HSE12s predicts that Zr2AgZn in P4/mmm, #123 has a density of electronic states g(E) within roughly 0.2 eV on either side of the Fermi level of 0.764 states/eV per atom and an average band velocity magnitude at EF of 3.885 10⁵ m/s. DFT-r2SCAN gives SrAu2AlSn in Imm2 a density of electronic states g(E) within roughly 0.2 eV on either side of the Fermi level of 0.455 states/eV per atom. DFT (LDA) gives MoOBr2I2 in C2/m, #12 ((001)-plane biaxial strain: +1.5%) a density of electronic states g(E) within roughly 0.2 eV on either side of the Fermi level of 0.274 states/eV per atom, a total energy per atom referenced to zero strain of 5.398 meV/atom and a direction-averaged in-plane stress σip (positive for tension) of 2.185 GPa. DFT-r2SCAN gives S in P42/mnm, #136 a density of electronic states g(E) within roughly 0.2 eV on either side of the Fermi level of 0.513 states/eV per atom and an average band velocity magnitude at EF of 5.414 10⁵ m/s.